DFT results

r²SCAN+rVV10 run on michenerite (BiPdTe) finished: absolute value of the nuclear quadrupole coupling constant of palladium = 11.8 MHz, highest Pd NQR frequency = 3.54 MHz, tellurium electric field gradient (Vzz) = 1.93 ×10²¹ V/m², Te quadrupolar asymmetry parameter ηQ = 0.00